I2 S2 Zr1 (space group P-1, No. 2) was studied in rev-vdW-DF2, where its mean atomic volume equals 30.4 A^3/atom.
Within PBEsol, GaAl4As2Sb3 (space group Cm) is found to have a mean atomic volume of 26.5 A^3/atom.
erbium copper germanide (ErCuGe) (space group P6<sub>3</sub>mc, No. 186) was studied in PBEsol, where its mean atomic volume equals 18.2 A^3/atom.
Rb4Al3InBi4H4 (space group P3m1) was studied in MACE-MPA-0 (machine-learned potential), where its mean atomic volume equals 29.6 A^3/atom.
Within PET-OMat-S (machine-learned potential), PdPt5CoAl2 (space group Fmm2) is found to have a mean atomic volume of 14.6 A^3/atom.
Ba1 Ca3 Fe2 O12 Sr2 (space group P-4, No. 81) was studied in PET-OMat-S (machine-learned potential), where its mean atomic volume equals 14.0 A^3/atom.
zirconium titanium tantalum germanide (ZrTi<sub>3</sub>Ta<sub>2</sub>Ge<sub>4</sub>) (space group Amm2, No. 38) was studied in optB88-vdW, where its mean atomic volume equals 17.0 A^3/atom.
titanium copper oxide (TiCu<sub>3</sub>O<sub>4</sub>) (space group Cm, No. 8) was studied in MACE-MPA-0 (machine-learned potential), where its mean atomic volume equals 13.2 A^3/atom.